| Compound | Space group | System | Method | Result | lab value |
|---|---|---|---|---|---|
| Ag2FeGeS4 | Pmn21 | - | r²SCAN | volume 21.4 Å³/atom | - |
| Zn3Al2Te6 | R3 | - | Boltzmann equation in r2SCAN+rVV10 | share of the lattice thermal conductivity that is tunnelling between modes at 300 K by the Boltzmann equation in r2SCAN 1.53 %; ratio of the best direction's lattice thermal conductivity to the worst's at 300 K by the Boltzmann equation in r2SCAN 1.07; lattice thermal conductivity in its worst direction at 300 K by the Boltzmann equation in r2SCAN 4.63 W/(m K); mean width of the phonons, as a share of their frequency, at 300 K by the Boltzmann equation in r2SCAN 1.27 %; mean lattice thermal conductivity in r2SCAN with dispersion forces at 300 K 4.74 W/(m K) | - |
| Sc₃SiSe₂ | #71 | - | r²SCAN | bulk modulus 84 GPa | - |
| Mg2Co5B4 | Pbam | - | PBEsol, Reuss's bound at 300 K | Reuss bulk modulus at 300 K by PBEsol 210.1 GPa | - |
| InSnTe | #166 | - | Boltzmann equation in r2SCAN+rVV10 | share of the lattice thermal conductivity that is tunnelling between modes at 300 K by the Boltzmann equation in r2SCAN 0.78 %; mean width of the phonons, as a share of their frequency, in r2SCAN at 300 K 1.2 % | - |
| chalcopyrite CdSiSb₂ | - | - | AMSET without the carriers' screening of phonons (r2SCAN's bands fitted to HSE06's, with spin-orbit coupling) | Seebeck coefficient with 10¹⁹ electrons per cm³ at 600 K by AMSET -218 μV/K; rate at which polar phonons scatter electrons in the pure crystal at 600 K 10.2 per ps; share of polar phonons in the pure crystal's scattering of electrons at 600 K 75 %; conductivity with 10¹⁹ electrons per cm³ at 600 K by AMSET 626 S/cm | - |
| La₃AgSnS₇ | #173 | - | HSE06 | calculated least direct gap 3.06 eV | - |
| NbMoB | Cmcm | substrate: TiO2(001) | r²SCAN | strain at the best simple match to rutile TiO2(001) 2.6 %; smallest cell that fits rutile TiO2(001) within 2% 106 Å² | - |
| NaTaO₃ | #12 | - | r2SCAN+U | shear modulus 31.9 GPa; Young's modulus 85.4 GPa | - |
| NaLi₃(NH₂)₄ | #82 | - | r²SCAN | electronic permittivity by r2SCAN 2.53 | - |
| zircon-type LuVO4 | I41/amd | temperature: 300 | Boltzmann equation in the hybrid HSE06 | mean lattice thermal conductivity at 300 K by the Boltzmann equation in HSE06 6.44 W/(m K); lattice thermal conductivity in its worst direction at 300 K by the Boltzmann equation in HSE06 5.97 W/(m K); ratio of the best direction's lattice thermal conductivity to the worst's at 300 K by the Boltzmann equation in HSE06 1.24; mean width of the phonons, as a share of their frequency, at 300 K by the Boltzmann equation in HSE06 2.27 %; share of the lattice thermal conductivity that is tunnelling between modes at 300 K by the Boltzmann equation in HSE06 4.80 % | thermal conductivity 9.77 W/(m K) (zircon type, along c) |
| Ca2InSbO6 | P21/c | - | r²SCAN | net moment 0.00 μB/atom | - |
| Te₂SeO₇ | #31 | - | DD-r2SCANH with spin-orbit coupling | excess of the least direct gap over the band gap by DD-r2SCANH 0.14 eV | - |
| Ca₂Zr₃O₈ | #12 | - | r²SCAN | bulk modulus 122 GPa | - |
| YMoO₃ | #62 | - | harmonic phonons (r2SCAN+U, with PBEsol+U's Born charges) | lowest optical phonon at Γ (negative if imaginary) by r2SCAN+U 65 cm⁻¹; highest phonon at Γ without the LO shift by r2SCAN+U 676 cm⁻¹; lowest phonon among the waves that double the cell (negative if imaginary) by r2SCAN+U 47 cm⁻¹; most imaginary phonon (negative, or 0 if there is none) by r2SCAN+U 0 cm⁻¹; top of the phonon spectrum by r2SCAN+U 686 cm⁻¹; mean phonon frequency by r2SCAN+U 330 cm⁻¹ | - |
| cubic perovskite SrTiO₃ | - | gap: own | MPB, on r2SCAN with the gap of VASP's r2SCAN | shortest wavelength at which a waveguide's dispersion is anomalous 844 nm | - |
| Zr₃WN₆ | #36 | temperature: 300, mass of: Zr, mass: 47.9 | Boltzmann equation in r2SCAN, with Zr's mass set to 47.9 | mean lattice thermal conductivity at 300 K by the Boltzmann equation in r2SCAN, with one element's mass changed 6.73 W/(m K); lattice thermal conductivity in its best direction at 300 K by the Boltzmann equation in r2SCAN, with one element's mass changed 8.39 W/(m K); lattice thermal conductivity in its worst direction at 300 K by the Boltzmann equation in r2SCAN, with one element's mass changed 4.54 W/(m K); ratio of the best direction's lattice thermal conductivity to the worst's at 300 K by the Boltzmann equation in r2SCAN, with one element's mass changed 1.85; mean lattice thermal conductivity with one isotope of each element at 300 K by the Boltzmann equation in r2SCAN, with one element's mass changed 6.77 W/(m K); mean width of the phonons, as a share of their frequency, at 300 K by the Boltzmann equation in r2SCAN, with one element's mass changed 1.60 % | - |
| Rb₂Ag₂SnTe₄ | #72 | - | r2SCAN+rVV10 | net moment 0.00 μB/atom | - |
| Zn2NI | Pnma | - | r²SCAN | lattice thermal conductivity in its best direction at 300 K by the Boltzmann equation in r2SCAN 1.95 W/(m K) | - |
| ZrTaSi | #62 | - | linear response in r2SCAN | electron-phonon coupling λ in r2SCAN 0.31 | - |
| rhombohedral Y₂Co₁₇ | - | - | r²SCAN | density 8.21 g/cm³; energy above competing phases 0 meV/atom; cohesive energy 4.73 eV/atom; states at Fermi level 0.89 per eV per atom | Y2Co17 (Th2Ni17 type, P63/mmc): density 8.003 g/cm³ (X-ray density) |
| CaLu₂O₄ | #63 | gap: own, wavelength: 589, thickness: 500 | an independent-particle absorption spectrum (r2SCAN, shifted to PBE0's gap) | calculated height of the onset of absorption above the band gap 0.54 eV; refractive index at 589 nm 1.91; birefringence at 589 nm 0.068 | - |
| PbAu3O6 | C2/m | - | r²SCAN | volume 14.8 Å³/atom | - |
| Pd₅Pt₂ | #12 | - | r2SCAN+rVV10 | density 14.75 g/cm³; energy above competing phases 8 meV/atom; cohesive energy 4.95 eV/atom; states at Fermi level 1.45 per eV per atom | - |